Computed values

compound, method, remark, shortest distance to an Cu atom at the most stable adsorption site [Å], "adatom z coordinate at its ground-state site, with the clean surface's topmost atom at z = 0 [Å]", Bader charge q in the most favorable site [e], magnitude of the adatom's Hirshfeld magnetic moment (spin only) at the lowest-energy site [μ_B]
one adsorbed W atom on an Cu(100) substrate, r²SCAN+rVV10, functionals disagree on its spin, 2.50, 1.74, 0.25, 3.30